DFT results

Li2MgSnS4 in Pmn2_1 was studied in r2SCAN, where its STH level depth equals 1.09 eV and its self-trapping energy of the hole polaron equals 0.279 eV. cubic CaSiO3 perovskite in Pm-3m was studied in r2SCAN, where its STH level depth equals 1.28 eV and its self-trapping energy of the hole polaron equals 0.208 eV. Within r2SCAN+rVV10, BaGa(BO3)F2 in P6_3/m is found to have a STH level depth of 2.50 eV and a self-trapping energy of the hole polaron of 0.97 eV. Li2PdO3 in C2/m was studied in r2SCAN, where its STH level depth equals 0.71 eV, its self-trapping energy of the hole polaron equals 0.13 eV and its O-site self-trapped hole (STH) level above the valence band edge equals 0.71 eV.